Simulation summary

In3Rh3Nb3LiNa2 (Imm2) by hybrid DFT (HSE06) (remark: doubtful) => hole mass (harmonic mean over directions) 0.375 m_e
Hg(10-10) (P6_3/mmc), 11.0 Å slab by DFT-PBEsol => mean distance to the nearest neighbour 3.138 Å, distance between the film's outermost nuclei 10.63 Å, shortest distance between two atoms 3.112 Å
Nb2Ti5C6N (P1), neutral N_{C} center (site 4 of 6), 28-atom simulation cell by hybrid DFT (HSE06) => density of states within about 0.4 eV of the Fermi level 0.237 states/eV per atom
rhombohedral perovskite NbKO3, Zn_{Nb} center, on 1 of 7 sublattice sites by DFT (r2SCAN) => substitution energy 10.95 eV
MnInF3(1 0 0) (C2/m), 21.6 Å slab by DFT-PBEsol (remark: not the ground state) => ionization energy 4.20 eV
In2GaAlTe4 (C2), (100) surface, 10.5 Å film by HISS (remark: doubtful: it includes the strain energy of another functional's geometry) => surface energy 0.30 J/m2
Th2NSbO, slab cut parallel to the (100) plane, approximately 10 Å thick, with Zr on the outermost Th sites by hybrid DFT (HSE06) => work function 3.49 eV
Ba3Hf2VO9 (P-3m1), neutral Hf interstitial, 30-atom cell by hybrid DFT (HSE06) (remark: doubtful) => density of states within about 0.4 eV of the Fermi level 0.024 states/eV per atom
PtPd5 (P-6m2) by TM => density of states within about 0.2 eV of the Fermi level 2.213 states/eV per atom
MgAl2Se4 (I-4), neutral Se vacancy, 56-atom cell, from the pure elements by DFT (LDA) (remark: doubtful: it includes the strain energy of another functional's geometry) => formation energy 3.39 eV
C15 Cr2Ti, Co_{Ti} center, on 1 of 8 sublattice sites by DFT-PBEsol => density of states within about 0.4 eV of the Fermi level 0.858 states/eV per atom, spin polarisation near the Fermi level 3.79 %, net spin moment of the cell 3.093 μB, largest spin moment on one atom 1.428 μB
BaSrPdGa (R3m), (11-20) surface, 4.4 Å film by N12-SX => work function 2.43 eV
TiMgO3(0 0 1) (P-1), 10.1 Å slab by DFT (r2SCAN) => ionization energy 7.31 eV
In8Te3Se2S3 (Cm), neutral V_{Te} center (site 1 of 3), 48-atom simulation cell by optB88-vdW => density of states within about 0.4 eV of the Fermi level 0.323 states/eV per atom
SnCdO3 (R3c) by r²SCAN+D3(BJ)-ATM => mean electron effective mass 0.19 m_e
Tl2MgSiTe4 (I-42m), neutral V_{Si} center, relative to the pure elements, supercell of 32 atoms by PET-OMAD-S (machine-learned potential) => formation energy 2.31 eV